Simulation summary

Within DFT-r2SCAN, AuCu3-type In3Sc is found to have a unscreened plasma energy of free electrons of 6.19 eV, a lowest plasmon of 12.25 eV, a plasmonic quality −ε1/ε2 at 633 nm of 0.59, a sunlight absorbed by an opaque piece of 31 %, a daylight through a 10 nm film of 18 % and a mean interband ε2 from 800 to 2500 nm of 35.
C4H6AgN3O5 (Pnma) was studied in r2SCAN+rVV10, where its electrons per atom (filled shells, Ag 4d) equals 9.9, its band centre from the valence band top (filled shells, Ag 4d) equals -1.19 eV, its electrons per atom (filled shells, C 2p) equals 2.3, its band centre from the valence band top (filled shells, C 2p) equals -6.57 eV, its electrons per atom (filled shells, O 2p) equals 4.6 and its band centre from the valence band top (filled shells, O 2p) equals -4.14 eV.
Within DFT-r2SCAN, Au6Ag3Pd2 (C2/m) is found to have a plasma frequency of 6.99 eV, a rms Fermi velocity of 10.4 ×10⁵ m/s, a resistivity times mean free path of 10.6 ×10⁻¹⁶ Ω m², a lowest plasma frequency of 6.32 eV, a highest plasma frequency of 7.74 eV and a resistivity times mean free path along best axis of 8.26 ×10⁻¹⁶ Ω m².
Within r2SCAN+rVV10, BaSb2Te4 (Cmcm) is found to have a distance to the next valence band of 0.15 eV.